Formula	Space group	Case	Functional	Remark	Result
orthorhombic YCr₅Fe₇	#44	ε_biax = -2% in the (001) plane	PBEsol	-	V/N 12 Å3/atom
Cd2Hg2ZnSe5	Imm2	-	Stillinger-Weber (force field)	-	K0 55 GPa
trigonal Zr₅S₉Se	#156	-	PBE+D3(BJ)	-	V/N 22 Å3/atom
orthorhombic Hf₂SnGeO₈	#65	ε_biax = +1% in the (001) plane	PBEsol	-	lattice constant a 6.711 Å; cell parameter along the b axis 6.770 Å; c 6.207 Å; theoretical density 7.964 g cm⁻³; mean nearest-neighbour distance 1.987 Å; shortest Sn–X distance (X in the first shell) 2.054 Å
Tl2FeNiO4	C2/c	-	PBE+U	-	net magnetic moment μ 0.0 Bohr magnetons per atom
Mn3AlC	Pm-3m	at 2.5 GPa	RPBE	-	V/N 11 Å3/atom
LaNbO4	P-4m2	-	PBE	doubtful	effective mass of electrons 0.68 m_0
orthorhombic LaYRu₆Si₄	#47	ε_biax = -2% in the (010) plane	PBEsol	-	V/N 16 Å3/atom